1. SrTiO3 (Pm-3m), cubic perovskite structure, in tension along [100], other stresses relaxed: r²SCAN (remark: in r2SCAN the structure is unstable, or nearly so, even before it's strained) energy relative to the unstrained structure at 15% tensile strain 154.7 meV atom⁻¹, energy relative to the unstrained structure at 17.5% tensile strain 195.5 meV atom⁻¹, energy relative to the unstrained structure at 20% tensile strain 237.6 meV atom⁻¹, energy relative to the unstrained structure at 22.5% tensile strain 280.3 meV atom⁻¹, energy relative to the unstrained structure at 25% tensile strain 323.1 meV atom⁻¹, energy relative to the unstrained structure at 27.5% tensile strain 365.4 meV atom⁻¹
2. Σ77 (645)[11-2] symmetric tilt grain boundary in diamond-cubic Si: PBEsol (remark: from thin grains and few k-points, so it can be tenths of an eV off; may depend on the cell's size) calculated band-gap energy 0.56 eV
3. MgBr + NH2 dissociation channel of the isolated MgBr(NH2) molecule: PBE0-D3(BJ)//ωB97X-D3(BJ) (remark: not checked against measurements) energy required to break the bond at T = 0 K 3.32 eV
4. clean GaN(10-10), etch step *GaCl + Cl2(g) → *GaCl-Cl + Cl (on 1 N) (Cl2 splitting its Cl-Cl bond; once the site has reacted with 1 Cl2), 0.99 nm² cell: rev-vdW-DF2//r2SCAN+rVV10 (remark: not checked against measurements; other bonds change too; the product is barely a minimum; the product isn't quite the equation's) ΔE_rxn (separated reactants → product) -2.17 eV
5. β-Si3N4(0001) with 6.0 NH2 and 6.0 NH per nm², reaction N-MoF5* + N2H4 → N-MoF4(NHNH2)* + HF (co-reactant's ligand exchange; following N-H* + MoF6 → N-MoF5* + HF; the grafted Mo is bonded to one N of the surface; one surface proton has also moved), 1.50 nm² cell: r2SCAN+rVV10 (remark: the saddle covers only a later part of the step) ZPE contribution to the surface reaction barrier E_a, referenced to the adsorbed reactant -0.14 eV, difference in zero-point energy between the transition state and the separated reactants -0.01 eV
6. bare Cu(111), surface Cu atom (bonded to 9 Cu, and to O of the adsorbate; 0.1 Å above the adsorbate-free surface's top heavy atom; one of 2 alike) beside the adsorbed product of the step MoO2Cl2 → MoO2Cl* + Cl*, coverage 1.14 per nm²: RPBE ΔSCF on r2SCAN+rVV10 geometries (remark: its lab check passed, but had no case like this; the product may have lower forms) Cu 2p3/2 BE (vs. E_F, one-point calibration to experiment) 932.68 eV, Cu 2p3/2 BE shift from the substrate signal -0.13 eV
7. neutral F atom interacting with a neutral Mn atom in vacuum, lowest electronic state found: scalar-relativistic r2SCAN energy of the second-lowest electron configuration found relative to the lowest at r = 0.7 Å 0.08 eV, energy of the second-lowest electron configuration found relative to the lowest at r = 0.8 Å 0.17 eV, energy of the second-lowest electron configuration found relative to the lowest at r = 0.9 Å 0.42 eV, energy of the second-lowest electron configuration found relative to the lowest at r = 1 Å 0.02 eV, energy of the second-lowest electron configuration found relative to the lowest at r = 1.1 Å 0.23 eV, energy of the second-lowest electron configuration found relative to the lowest at r = 1.2 Å 0.26 eV
8. antipolar orthorhombic (Pbca) ZrO2 with La on 6.25% of the cation sites, Ga on 6.25% of the cation sites and compensating vacancies on 3.12% of the O sites, stress-free, one quasi-random Zr28La2Ga2O62 cell: LDA (remark: not checked against measurements) shortest cell edge in the pseudocubic setting 5.034 Å, intermediate pseudocubic lattice parameter 5.079 Å, longest edge of the pseudocubic cell 5.173 Å
9. gaseous MoF5(NH2): PBE0-D3(BJ) permanent electric dipole moment 3.95 D, HOMO level -9.61 eV, calculated ΔE_HOMO-LUMO 5.01 eV, E_ZPVE 101.9 kJ/mol, absolute entropy at 298 K (standard state) 379 J/(mol K), strongest infrared absorption peak, harmonic wavenumber 727 cm⁻¹
10. breakup of the free SiCl2(OH)2⁻ ion into separated SiCl2(OH) and OH⁻ fragments: ωB97M-V//ωB97X-D3(BJ) (remark: not checked against measurements) reaction energy for dissociation at 0 K 4.07 eV
11. a-InGaZnO4 (cooling rate 3 K/ps), O atom (bonded to 2 In and 2 Ga; to 1 In and 2 Ga without the defect; 3.20 Å from the defect) at an O vacancy (charge +2; the missing O was bonded to 1 In, 1 Ga and 1 Zn; nearest metals Ga at 2.2 Å, In at 2.3 Å, Zn at 2.3 Å, Zn at 2.7 Å and Zn at 3.2 Å): HSE06 on r2SCAN geometries (remark: such values missed their lab check; a learned potential made the glass; the sign means little, as η is near 1) ¹⁷O NMR quadrupolar coupling parameter C_Q 2.84 MHz
12. gas-phase reaction HfBr4 + H2S → HfBr3(SH) + HBr: r2SCAN-D4//PBE0-D3(BJ) (remark: not checked against measurements) heat of reaction at 298 K (ΔH, negative if exothermic) 63.2 kJ/mol
13. hydroxylated m-ZrO2(-111) with 4.5 bridging OH/nm², reaction [C4H9S]* + Ru(tmm)(CO)3 → [C4H9S]Ru(tmm)(CO)2* + CO (Ru(tmm)(CO)3 = tricarbonyl(trimethylenemethane)ruthenium) at a full inhibitor layer of butanethiol (bound by BuSH + OH* → C4H9S* + H2O; 3.0 per nm²), less one molecule per cell,, 1.33 nm² cell, gas at 10 Pa: transition-state theory on ωB97M-V//r2SCAN+rVV10 (remark: not checked against measurements; an unconfirmed saddle; with estimated vibrations) Arrhenius activation energy E_a with the adsorbed state as initial state, T = 250 °C 1.67 eV, log10 of the first-order rate constant for reaction of the adsorbed species, in s⁻¹, at 250 °C -3.0, log10(k_−1/s⁻¹) for the reverse step at 250 °C 3.7, log10 of the reaction probability at 250 °C -11.2
14. (411) twin boundary in rutile TiO2: r²SCAN (remark: not checked against measurements; may depend on the cell's size; a lower structure may exist; the boundary is a wide layer) E_GB 1.082 J/m², interfacial excess volume per unit area 0.43 Å
15. Co (Fm-3m), free-standing 0.73 nm thick (110) film, 6 atomic layers: RPBE on rescaled PBEsol geometries DOS at E_F 1.07 states/(eV atom)
16. amorphous SiO2 surface with an OH density of 4.1 nm⁻², reaction C5H15N2Si* + H* → CH4 + C4H12N2Si* at a full inhibitor layer of tris(dimethylamino)(methyl)silane (bound by SiMe(NMe2)3 + H* → SiC5H15N2* + C2H7N; 1.4 per nm²), 1.45 nm² cell: transition-state theory on rev-vdW-DF2//r2SCAN+rVV10 (remark: r2SCAN+rVV10 missed its lab check on layers' densities and losses; one patch of a glass that a learned potential made; the slab has a lower form) E_a,des of the gaseous product at 250 °C (Arrhenius) 0.04 eV, log10 k in s⁻¹ for the product desorption step at 250 °C 11.8